When ordered Mg0.5Zn0.5Pt2Ga (space group R-3m) is calculated with DFT (r2SCAN), the R(450 nm) is 37 %, the R(550 nm) is 48 %, the R(633 nm) is 62 % and the R(650 nm) is 64 %.
We ran DFT (r2SCAN) on Ga3Zn2Sc (space group Cmmm) and found that its R(450 nm) is 69 %, its R(550 nm) is 68 %, its R(633 nm) is 69 % and its R(650 nm) is 69 %.
We ran r2SCAN+rVV10 on Bi4Ti (space group P4/mcc) and found that its R(450 nm) is 58 %, its R(550 nm) is 57 %, its R(633 nm) is 60 % and its R(650 nm) is 59 %.
When RhTi4C2S (space group P-6m2) is calculated with DFT (r2SCAN), the R(450 nm) is 45 %, the R(550 nm) is 52 %, the R(633 nm) is 49 % and the R(650 nm) is 48 %.
When PdZrSc2O (space group P4/mmm) is calculated with DFT (r2SCAN), the R(450 nm) is 50 %, the R(550 nm) is 56 %, the R(633 nm) is 46 % and the R(650 nm) is 47 %.
When LaYAs2 (space group R-3m) is calculated with r2SCAN+rVV10, the R(450 nm) is 35 %, the R(550 nm) is 33 %, the R(633 nm) is 35 % and the R(650 nm) is 36 %.
When PdTi6Ge (space group Pm-3) is calculated with DFT (r2SCAN), the R(450 nm) is 48 %, the R(550 nm) is 60 %, the R(633 nm) is 68 % and the R(650 nm) is 70 %.
We ran DFT (r2SCAN) on ZnRu5W2B2 (space group P4/mbm) and found that its R(450 nm) is 55 %, its R(550 nm) is 53 %, its R(633 nm) is 54 % and its R(650 nm) is 55 %.
When ZnIr5Ti6 (space group C2/m) is calculated with DFT (r2SCAN), the R(450 nm) is 51 %, the R(550 nm) is 53 %, the R(633 nm) is 57 % and the R(650 nm) is 57 %.
We ran DFT (r2SCAN) on Al4RhLaSi2 (space group P4/mmm) and found that its R(450 nm) is 51 %, its R(550 nm) is 54 %, its R(633 nm) is 56 % and its R(650 nm) is 56 %.
When Au4AgSc5 (space group P4/mmm) is calculated with DFT (r2SCAN), the R(450 nm) is 30 %, the R(550 nm) is 28 %, the R(633 nm) is 48 % and the R(650 nm) is 51 %.
We ran DFT (r2SCAN) on Cd2BaGe2 (space group I4/mmm) and found that its R(450 nm) is 50 %, its R(550 nm) is 51 %, its R(633 nm) is 50 % and its R(650 nm) is 51 %.